Simulation summary

With DFT (r2SCAN), we obtain for Ta on Si's site in zinc-blende GeSi in F-43m (ordered model, charge +1, Ta relaxed off the site, like an interstitial beside a vacancy) a d(Ta–Ge) for the 3rd closest Ge neighboring Ta or its starting site of 2.65 Å, a radial force constant for the 3rd shortest Ta–Ge contact (counting Ge atoms neighbouring Ta or its unrelaxed site) of 5.6 eV/Å², a distance r(Ta–Ge) to the 4th–6th closest Ge (counting the neighbours of Ta and those of its starting position) of 3.00 Å, a Ta–Ge bond-stretching force constant (4th to 6th closest Ge atoms among the neighbours of Ta and of its original site) of 1.7 eV/Å², a distance r(Ta–Ge) to the 7th nearest Ge (counting atoms neighbouring Ta or its site before relaxation) of 4.38 Å and a Ta–Ge bond-stretching force constant (7th closest Ge atom among the neighbours of Ta and of its original site) of 0.3 eV/Å². With DFT (r2SCAN), we obtain for Ta at a substitutional site (Ta_Ge) in Ge (-1 charge state with 2 unpaired e⁻) a distance between Ta and its 4 nearest Ge neighbours of 2.52 Å and a Ta–Ge stretching force constant for the 4 nearest Ge neighbors of 9.8 eV/Å².